Crystal; Symmetry; Case; Functional; γ_surf [J m-2]
monoclinic InAlTe3 (010) surface; No. 9; 12.9 Å film; r2SCAN+D3(BJ)-ATM; 0.42